Compound	Case	Theory	Remark	Defect's acceptor level, above the valence-band top [eV]	Defect's deepest level, from the nearer band edge [eV]
GaN	beryllium incorporated on the gallium sublattice	a hydrogen-like model (on r2SCAN's band mass)	a hydrogen-like estimate	0.14	0.14